DFT results

Q: What does G0W0 with spin-orbit coupling give for NaAlGe2P4 in I-4, tetragonal?
A: The computed band gap is 1.7 eV.

Task: estimate the HSE06 result for AlTi4Ge2AsO16 in Pmma.
Answer: computed band gap 2.8 eV

Q: What does HSE06 give for Al2TeSe2 in I41md?
A: The computed band gap is 3.3 eV.

Task: estimate the HSE06+D3 result for In2N2HCl in P-3m1, trigonal.
Answer: computed band gap 1.5 eV